Calculated properties

Task: estimate the r²SCAN+rVV10 result for nitrogen-deficient layered hexagonal AlN (no buckling allowed) with Mg at a cation fraction of 18.8% compensated by vacancies at 6.25% of the nitrogen positions (stress-free, one quasi-random Al39Mg9N45 cell) (remark: not checked against measurements).
Answer: energy relative to the wurtzite phase 79.5 meV per formula unit

Q: What does r²SCAN+rVV10 give for NaCl-type AlN with Sb substituting 8.33% of the cations (stress-free, one quasi-random Al44Sb4N48 cell) (remark: this method missed its lab check)?
A: The energy relative to the wurtzite phase is 445.2 meV per formula unit.

Q: What does HSE06 on r²SCAN+rVV10 geometries give for In-Y codoped zincblende AlN with 16.7% and 16.7% of the cations replaced, respectively (stress-free, one quasi-random Al32In8Y8N48 cell) (remark: not checked against measurements)?
A: The energy relative to the wurtzite phase is 52.9 meV per formula unit.

Task: estimate the r²SCAN+rVV10 result for hexagonal AlN (layered, sheets fixed flat) with an average Y cation-site occupancy of 25% and the dopants limited to every second layer perpendicular to c (stress-free, Al36Y12N48 cell) (remark: not checked against measurements).
Answer: energy relative to the wurtzite phase 201.7 meV per formula unit

Q: What does r²SCAN+rVV10 give for Be-Zr codoped zincblende GaN with 25% and 25% of the cations replaced, respectively (stress-free, one quasi-random Ga24Be12Zr12N48 cell) (remark: not checked against measurements)?
A: The energy relative to the wurtzite phase is 85.2 meV per formula unit.

Q: What does r²SCAN+rVV10 give for ZnS, layered hexagonal, buckling suppressed by constraint, Cd dopant on 25% of cation sites (stress-free, one quasi-random Zn36Cd12S48 cell) (remark: not checked against measurements)?
A: The energy relative to the wurtzite phase is 303.6 meV per formula unit.

Q: What does HSE06 on r²SCAN+rVV10 geometries give for Ca-Si codoped zincblende Al0.67Sc0.33N with 2.08% and 2.08% of the cations replaced, respectively (stress-free, one quasi-random Al30Sc16SiCaN48 cell) (remark: not checked against measurements)?
A: The energy relative to the wurtzite phase is 113.1 meV per formula unit.

Q: What does r2SCAN meta-GGA give for layered hexagonal (held flat) ZnO with Na on 8.33% of the cation sites and Ga on 8.33% of the cation sites (stress-free, one quasi-random Zn40Na4Ga4O48 cell) (remark: not checked against measurements)?
A: The energy relative to the wurtzite phase is 79.4 meV per formula unit.

Task: estimate the DFT-LDA result for Li-Si codoped zincblende GaN with 4.17% and 8.33% of the cations replaced, respectively (stress-free, one quasi-random Ga42Si4Li2N48 cell) (remark: not checked against measurements).
Answer: energy relative to the wurtzite phase 38.6 meV per formula unit

Task: estimate the DFT-LDA result for (Sr, Sn) co-doped layered hexagonal GaN with 12.5% Sr and 12.5% Sn on the cation sites, layers held flat (stress-free, one quasi-random Ga36Sr6Sn6N48 cell) (remark: not checked against measurements).
Answer: energy relative to the wurtzite phase 369.6 meV per formula unit

Task: estimate the DFT (PBEsol) result for (B, Y) co-doped layered hexagonal AlN with 4.17% B and 4.17% Y on the cation sites, layers held flat (stress-free, one quasi-random Al44B2Y2N48 cell) (remark: not checked against measurements).
Answer: energy relative to the wurtzite phase 225.7 meV per formula unit

Task: estimate the DFT-LDA result for NaCl-type ZnO with Co substituting 4.17% of the cations (stress-free, one quasi-random Zn46Co2O48 cell) (remark: the same calculation in r2SCAN+rVV10 missed its lab check; a structure has almost no gap, so the k-mesh may be too coarse).
Answer: energy relative to the wurtzite phase 215.2 meV per formula unit

Task: estimate the DFT-LDA result for zinc blende Al0.67Sc0.33N with C on 2.08% of the anion sites and O on 2.08% of the anion sites (stress-free, one quasi-random Al32Sc16CN46O cell) (remark: not checked against measurements).
Answer: energy relative to the wurtzite phase 110.8 meV per formula unit

Q: What does DFT-LDA give for (Li, Hf)-codoped AlN in the rocksalt structure (12.5% and 25% of cation sites, respectively) (stress-free, one quasi-random Al30Hf12Li6N48 cell) (remark: the same calculation in r2SCAN+rVV10 missed its lab check)?
A: The energy relative to the wurtzite phase is -10.0 meV per formula unit.

Task: estimate the DFT (PBEsol) result for nitrogen-deficient layered hexagonal AlN (no buckling allowed) with Be at a cation fraction of 18.8% compensated by vacancies at 6.25% of the nitrogen positions (stress-free, one quasi-random Al39Be9N45 cell) (remark: not checked against measurements).
Answer: energy relative to the wurtzite phase 147.6 meV per formula unit

Q: What does r2SCAN meta-GGA give for (Mg, Ge) co-doped layered hexagonal AlN with 16.7% Mg and 16.7% Ge on the cation sites, layers held flat (stress-free, one quasi-random Al32Mg8Ge8N48 cell) (remark: not checked against measurements)?
A: The energy relative to the wurtzite phase is 261.2 meV per formula unit.

Task: estimate the HSE06 on r²SCAN+rVV10 geometries result for (Zn, W)-codoped GaN in the rocksalt structure (6.25% and 2.08% of cation sites, respectively) (stress-free, one quasi-random Ga44Zn3WN48 cell) (remark: the same calculation in r2SCAN+rVV10 missed its lab check).
Answer: energy relative to the wurtzite phase 880.5 meV per formula unit

Task: estimate the DFT-LDA result for (Be, Hf) co-doped layered hexagonal GaN with 8.33% Be and 8.33% Hf on the cation sites, layers held flat (stress-free, one quasi-random Ga40Be4Hf4N48 cell) (remark: not checked against measurements).
Answer: energy relative to the wurtzite phase 361.3 meV per formula unit

Task: estimate the r²SCAN+rVV10 result for (Zn, Sn) co-doped layered hexagonal AlN with 4.17% Zn and 4.17% Sn on the cation sites, layers held flat (stress-free, one quasi-random Al44Zn2Sn2N48 cell) (remark: not checked against measurements).
Answer: energy relative to the wurtzite phase 246.9 meV per formula unit

Q: What does HSE06 on r²SCAN+rVV10 geometries give for (Ca, Sn) co-doped layered hexagonal GaN with 4.17% Ca and 4.17% Sn on the cation sites, layers held flat (stress-free, one quasi-random Ga44Ca2Sn2N48 cell) (remark: not checked against measurements)?
A: The energy relative to the wurtzite phase is 445.1 meV per formula unit.

Task: estimate the DFT (PBEsol) result for zinc blende BeO (stress-free) (remark: not checked against measurements).
Answer: energy relative to the wurtzite phase 13.4 meV per formula unit

Q: What does DFT (PBEsol) give for zinc blende GaN with Be on 16.7% of the cation sites and Hf on 16.7% of the cation sites (stress-free, one quasi-random Ga32Be8Hf8N48 cell) (remark: not checked against measurements; sensitive to the k-mesh or electronic state)?
A: The energy relative to the wurtzite phase is 19.0 meV per formula unit.

Task: estimate the r²SCAN+rVV10 result for rock salt Al0.67Sc0.33N with Mg on 2.08% of the cation sites and Si on 2.08% of the cation sites (stress-free, one quasi-random Al30Sc16SiMgN48 cell) (remark: this method missed its lab check).
Answer: energy relative to the wurtzite phase 107.5 meV per formula unit

Q: What does DFT (PBEsol) give for Ga-La codoped zincblende AlN with 16.7% and 16.7% of the cations replaced, respectively (stress-free, one quasi-random Al32Ga8La8N48 cell) (remark: not checked against measurements; sensitive to the k-mesh or electronic state)?
A: The energy relative to the wurtzite phase is 27.1 meV per formula unit.